Simulation summary

## InAl3As4 (#215), vanadium substitutional on aluminum, an ordered alloy
DFT-HSE06 results
distance from the V atom to its nearest neighbour, As (charge 0): 2.49 Å
displacement of the V atom from the lattice site (charge 0): 0.01 Å
distance from the V atom to its nearest neighbour, As (charge -1): 2.53 Å
displacement of the V atom from the lattice site (charge -1): 0.11 Å